DFT results

Crystal & Symmetry & System & Theory & Remark & Result \\
\hline
ruthenium nickel germanide (RuNiGe$_4$) & R-3m & (11-20) slab, d$_{slab}$ = 6.1 Å & DFT-PBEsol & - & electronic density of states near the Fermi level (within about 0.2 eV) 0.506 states/eV per atom \\
hafnium zirconium tungsten nitride (HfZrWN$_3$) & Imm2 & (010) slab, d$_{slab}$ = 4.5 Å & DFT (LDA) & - & electronic density of states near the Fermi level (within about 0.2 eV) 0.306 states/eV per atom \\
(100)-oriented intermetallic Co$_3$Pd surface & Imm2 & d$_{slab}$ = 3.9 Å & DFT-PBEsol & - & electronic density of states near the Fermi level (within about 0.2 eV) 1.169 states/eV per atom; spin polarisation in the vicinity of the Fermi level -71.56 %; highest spin moment of any atom 1.996 μB \\
(001)-oriented rock-salt LaP surface & Fm-3m & d$_{slab}$ = 12.0 Å & LDA+SOC & doubtful & electronic density of states near the Fermi level (within about 0.2 eV) 0.059 states/eV per atom \\
(11-20)-oriented intermetallic Ag$_2$PdSn surface & P3m1 & d$_{slab}$ = 6.1 Å & DFT-PBEsol & doubtful & electronic density of states near the Fermi level (within about 0.2 eV) 0.486 states/eV per atom \\
titanium ruthenium oxide (TiRuO$_4$) & Cmmm & - & DFT-PBE & - & electronic density of states near the Fermi level (within about 0.2 eV) 0.554 states/eV per atom; spin polarisation in the vicinity of the Fermi level -37.90 %; highest spin moment of any atom 0.752 μB \\
(0001)-oriented D019 WCo$_3$ surface & P6$_3$/mmc & d$_{slab}$ = 6.1 Å & AM05 & - & electronic density of states near the Fermi level (within about 0.2 eV) 1.100 states/eV per atom; spin polarisation in the vicinity of the Fermi level -56.23 %; highest spin moment of any atom 0.717 μB \\
niobium tin sulfide (NbSnS$_4$) & P2/m & free-standing 2D crystal, thickness of 2 layers & SCAN & - & electronic density of states near the Fermi level (within about 0.2 eV) 0.416 states/eV per atom \\
nickel palladium silicide (NiPdSi$_2$) & Pmn2$_1$ & (100) slab, d$_{slab}$ = 8.5 Å & DFT-PBEsol & - & electronic density of states near the Fermi level (within about 0.2 eV) 0.415 states/eV per atom \\
vanadium tantalum carbide (VTaC$_2$) & R-3m & (11-20) slab, d$_{slab}$ = 6.2 Å & DFT-PBE & - & electronic density of states near the Fermi level (within about 0.2 eV) 0.586 states/eV per atom \\
Pt3NiSi4 & P21/m & (010) surface, 5.3 Å film & DFT-r2SCAN & - & electronic density of states near the Fermi level (within about 0.2 eV) 0.422 states/eV per atom \\
CoPtGeSi & Pmc2$_1$ & - & DFT-PBEsol & - & electronic density of states near the Fermi level (within about 0.2 eV) 0.242 states/eV per atom \\
(110)-oriented intermetallic MnFePtCo surface & P4mm & d$_{slab}$ = 4.1 Å & DFT-PBE & - & electronic density of states near the Fermi level (within about 0.2 eV) 0.597 states/eV per atom; spin polarisation in the vicinity of the Fermi level -18.05 %; highest spin moment of any atom 3.756 μB \\
fcc Pt & - & - & DFT-PBE & - & electronic density of states near the Fermi level (within about 0.2 eV) 1.789 states/eV per atom; average v$_F$ 4.238 10⁵ m/s \\
(100)-oriented ordered Mo$_{0.5}$W$_{0.5}$Si$_2$ surface & P4/nmm & d$_{slab}$ = 9.7 Å & DFT-PBE & - & electronic density of states near the Fermi level (within about 0.2 eV) 0.504 states/eV per atom \\
platinum cadmium antimonide (PtCdSb$_3$) & I4mm & - & PBE+D3(BJ) & - & electronic density of states near the Fermi level (within about 0.2 eV) 0.502 states/eV per atom \\